Calculations on a 2D form of In4Al3GaS6Se2 with LDA (remark: doubtful) yield an electron affinity of 4.58 eV.